First-principles data

Compound & Space group & System & observed & Theory & Remark & Result \\
\hline
zinc blende MgSe & F$\bar{4}$3m & +3% biaxial (001) strain at constant perpendicular cell length & unstrained MgSe (zinc blende, F-43m): band gap 4.05 eV (300 K) & mTASK & - & calculated band gap 5.45 eV \\
TaNbN & Cm & +1.5% biaxial strain in the (001) plane, other dimensions held & - & r2SCAN & doubtful & energy relative to the unstrained cell 11.41 meV/atom \\
Ti3Mo5 & Cmmm & - & - & PBEsol & - & volume 15.3 Å³/atom \\
Na$_{2}$MnSnS$_{4}$ & I$\bar{4}$ & - & - & vdW-DF-cx & - & largest spin moment on one atom 4.338 μB \\
Ti$_{2}$CrCoPt$_{2}$Al$_{2}$ & F222 & - & - & TM & doubtful: it includes the strain energy of another functional's geometry & energy of formation -0.63 eV/atom \\
Pb$_{4}$SSe$_{2}$Te & C2/m & under biaxial strain of +1.5% in the (001) plane & - & r2SCAN & - & volume 30.6 Å³/atom \\
HfFe4Al8 & I4/mmm & at 2.5 GPa & - & PET-OMat-S (machine-learned potential) & - & volume 13.8 Å³/atom \\
BiOF & R$\bar{3}$m & +1.5% shear deformation between [1$\bar{1}$00] and [0001] & unstrained BiOF (matlockite (PbFCl) type, P4/nmm): band gap 3.6 eV & r²SCANh & - & calculated smallest direct gap 4.434 eV \\
BaMn$_{2}$F$_{6}$ & P$\bar{3}$1m & in the PbMn$_{2}$F$_{6}$ lattice & - & r2SCAN & - & largest spin moment on one atom 4.602 μB \\
Au$_{4}$Sc$_{4}$TeSe$_{7}$ & Pm & - & - & PBEsol & - & mean distance from the Sc site to its 4 nearest neighbours 2.634 Å \\
MnCo2Ni & I-4m2 & - & - & PBEsol & - & net moment 0.93 μB/atom \\
KGaBr6 & P1 & on the lattice of RbGaBr6 & - & PBEsol & - & bulk modulus 4 GPa \\